First-principles data

When Zr substituting for Sc in LaScAl4 (F-43m) (1 in 4) is calculated with r2SCAN, the electronic DOS in a window of about ±0.4 eV centered on the Fermi energy is 0.538 states/eV per atom.

We ran HSE06 on rhombohedral MgAgCl3 (R-3) and found that its computed band gap E_g is 4.55 eV.

We ran r2SCAN on a neutral Ba interstitial in Ba4ZnAl (P4/mmm) (24-atom cell, from the pure elements) (remark: doubtful: a label or description may not fit the structure that was computed) and found that its ΔE_f is 1.14 eV.

We ran PET-OMat-S (machine-learned potential) on hexagonal SrPtZn (P-62m) (remark: without LO-TO splitting) and found that its highest-frequency Γ mode without LO–TO splitting is 167 cm⁻¹.

We ran r2SCAN on tetragonal TaWAu (P4/nmm) and found that its length of lattice vector a is 3.307 Å, its unit cell dimension c is 9.266 Å, its theoretical density is 18.41 g cm⁻³, its mean nearest-neighbour distance is 2.789 Å and its min. internuclear distance is 2.787 Å.

When orthorhombic Cd2Zn2SSe3 (Amm2) is calculated with DD-r2SCANH, the computed widest band gap in the vicinity of the Fermi level is 2.257 eV and the computed HOMO-LUMO gap is 2.257 eV.

When the (100) orthorhombic Pt2PdB surface (Cmcm) (8.4 Å thin film) is calculated with HSE06, the electronic DOS in a window of about ±0.2 eV centered on the Fermi energy is 0.397 states/eV per atom.

We ran HSE06 on the (10-11) rhombohedral Zn4Al surface (R-3m) (9.6 Å thin film) and found that its computed band gap E_g is 0.00 eV.

We ran HSE06+D3 on a two-dimensional crystal of trigonal AlGeTe3 (P-31m) (2 layers thick) and found that its computed minimum direct band gap is 1.920 eV and its reciprocal of the direction-averaged inverse hole effective mass is 0.235 m_0.

When Si substituting for Pt (Si_{Pt}) in A15 Mo3Pt (1 out of 8) is calculated with HSE06, the electronic DOS in a window of about ±0.4 eV centered on the Fermi energy is 0.714 states/eV per atom.

When the (010) surface of CoMnS3 (P21/m) (9.8 Å film) is calculated with HISS, the computed band gap E_g is 0.00 eV.

We ran HSE06 on the (010) monoclinic AuSn3Sb surface (P2_1/c) (6.7 Å thin film) and found that its WF is 4.33 eV.